DFT results

| crystal | space group | system | theory | remark | result | experiment |
|---|---|---|---|---|---|---|
| tetragonal Zr-Pd-Au compound Zr4PdAu | P4/mmm | - | r2SCAN+SOC | - | average DOS within approximately ±0.4 eV of the Fermi level 0.615 states/eV per atom | - |
| WGe2 | Cmcm | - | r²SCAN | - | average DOS within approximately ±0.4 eV of the Fermi level 0.356 states/eV per atom | - |
| rhombohedral magnesium titanium nitride (MgTiN2) | R-3m | (11-20) surface, film 7.5 angstroms in thickness | MACE-MPA-0 (machine-learned potential) | - | surface formation energy 2.41 J/m² | - |
| TiMo2S6 | Cm | - | r2SCAN+D3(BJ) | - | average DOS within approximately ±0.4 eV of the Fermi level 0.336 states/eV per atom | - |
| monoclinic magnesium tin lead selenide (MgSn3PbSe5) | Cm | - | SevenNet-l3i5 (machine-learned potential) | - | formation enthalpy -0.60 eV atom⁻¹ | - |
| tetragonal cerium scandium silicide (CeScSi) | I4/mmm | (0 0 1) surface, film 7.8 angstroms in thickness | GGA-PBEsol | - | calculated electronic band gap 0.00 eV | - |
| zircon-type holmium vanadate | - | (1 0 0) surface, film 7.1 angstroms in thickness | GGA-PBEsol | - | conduction band minimum below the vacuum level 5.69 eV | - |
| monoclinic AgOF | C2/m | (0 1 0) surface, film 9.6 angstroms in thickness | r²SCAN | - | surface formation energy 0.16 J/m² | - |
| MgOsO4 | Cmmm | (010) surface, 13.0 Å film | rev-vdW-DF2 | - | workfunction 6.02 eV | - |
| monoclinic gallium aluminum telluride (GaAl2Te3) | C2/m | two-dimensional structure, 1L nanosheet | r2SCAN+D3(BJ) | - | energy of cleavage 0.23 J/m² | - |
| rhombohedral Al6BP7 | R3m | neutral native phosphorus interstitial (P_i), simulation box of 42 atoms | DSH | - | calculated largest energy gap near the Fermi level 0.402 eV; calculated energy of the lowest unoccupied state relative to the highest occupied state 0.000 eV | - |
| monoclinic ordered Zr1.5Ti1.5TaSi4 | Pm | neutral missing tantalum atom (v_Ta) (site 2 of 2), simulation box of 32 atoms | r2SCAN+D3(BJ) | - | average DOS within approximately ±0.4 eV of the Fermi level 0.385 states/eV per atom | - |
| hexagonal U-Pt-Ga compound UPtGa | P-62m | silicon dopant on a gallium site (Si_Ga), 16.7% Si-doped | GGA-PBEsol | - | lattice parameter a 6.886 angstrom; cell parameter along the c axis 4.080 angstrom; mean distance between the dopant and its 12 nearest neighbours 2.949 angstrom; relative change in mean atomic volume -0.428 % | - |
| Ca3GaN | Pm-3m | - | mBEEF | - | average DOS within approximately ±0.4 eV of the Fermi level 0.633 states/eV per atom | - |
| tetragonal Y-Ir-In compound Y2IrIn | P4/mmm | - | HSE | doubtful: it includes the strain energy of another functional's geometry | formation enthalpy -0.77 eV atom⁻¹ | - |
| Rb2HfCl6 | - | (10-11) film, about 12 Å thick ({111} on the underlying cubic axes), with Tl for the outermost Rb | GGA-PBEsol | - | calculated lowest direct band-gap energy E_dir 3.973 eV | - |
| hexagonal vanadium selenide (V3Se4) | P63/m | - | GGA-PBEsol | - | calculated electronic band gap 0.00 eV | - |
| HfTi2VO8 | Cm | neutral O vacancy (site 3 of 8), 36-atom cell, from the pure elements | SOGGA11 | doubtful: it includes the strain energy of another functional's geometry | defect formation energy 4.17 eV | - |
| tetragonal Ir-Ni compound IrNi3 | P4/mmm | (1 1 0) surface, film 11.0 angstroms in thickness | HISS | doubtful: the cells may be in different spin or electronic states, so their differences needn't come from the stated change | workfunction 4.69 eV | - |
| hexagonal niobium telluride (Nb3Te4) | P63/m | indium dopant on a niobium site (In_Nb), 1 of 18 replaced | GGA-PBEsol | doubtful: this method may have relaxed the cell to another structure than the given one | average DOS within approximately ±0.4 eV of the Fermi level 0.466 states/eV per atom | - |
| cubic Mg-Zr-Pd-Zn compound MgZrPdZn | F-43m | neutral zirconium-on-magnesium antisite defect (Zr_Mg), simulation box of 32 atoms | GGA-PBEsol | doubtful: the average over energy may be far from the value at the Fermi level itself, and can even change the other way | average DOS within approximately ±0.4 eV of the Fermi level 0.498 states/eV per atom | - |
| monoclinic Ag-Cu compound Ag7Cu2 | C2/m | (1 0 0) surface, film 4.3 angstroms in thickness | BEEF-vdW | - | workfunction 4.57 eV | - |
| hexagonal yttrium nickel aluminum germanide (Y3NiAl3Ge2) | P-62m | (10-10) surface, film 17.9 angstroms in thickness | HSE | doubtful: it includes the strain energy of another functional's geometry | surface formation energy 1.14 J/m² | - |
| orthorhombic calcium platinum hydride (CaPtH4) | Immm | (1 1 0) surface, film 12.0 angstroms in thickness | TM | - | ionization energy 5.67 eV | - |
| NiAl2O4 | I41/amd | Fe substituting for Al, 1 in 8 | HISS | doubtful: the cell isn't fully relaxed | total spin magnetic moment of the cell 9 μ_B; maximum spin magnetic moment on a single atom 1.755 μ_B | - |
| ScPd6Sn2 | P-62m | - | r²SCAN | - | atomic volume 16.8 Å³/atom | - |
| geikielite (magnesium metatitanate) | R-3 | sodium dopant on a titanium site (Na_Ti), 1 of 8 replaced | SevenNet-l3i5 (machine-learned potential) | - | energy of substitution 10.39 eV | - |
| monoclinic In3Ga3AsSb5 | Cm | neutral arsenic-on-gallium antisite defect (As_Ga) (next to 1 As and 3 Sb), 36-atom cell, chemical potentials of the pure elements | GGA-PBEsol | - | defect formation energy 1.37 eV | - |
| AsSe2 | - | neutral missing selenium atom (v_Se) (next to 1 As) in a sheet, simulation box of 30 atoms | r²SCAN | doubtful: the result may have an error that comes from the set-up or the analysis | mean outward displacement of first-shell atoms from the defect site -0.246 angstrom | - |
| Co2AlSi2 | P-3m1 | Ge substituting for Al, 1 in 9 | GGA-PBEsol | - | average DOS within approximately ±0.4 eV of the Fermi level 0.316 states/eV per atom | - |
| tetragonal manganese aluminum silicide (Mn2AlSi) | P4/mmm | - | GGA-PBEsol | - | average DOS within approximately ±0.4 eV of the Fermi level 0.914 states/eV per atom; spin polarization P close to the Fermi level -56.77 %; maximum spin magnetic moment on a single atom 1.243 μ_B | - |
| BaMoO4 | C2/c | Si substituting for Mo, 1 in 4 | rMS-RPBEl | - | calculated largest energy gap near the Fermi level 2.951 eV; calculated energy of the lowest unoccupied state relative to the highest occupied state 0.937 eV | undoped BaMoO4 (scheelite, I41/a): optical gap = 4.5 eV (powder, ball-milled 5 h at 500 rpm, crystallite size 24 nm, UV-Vis absorption) |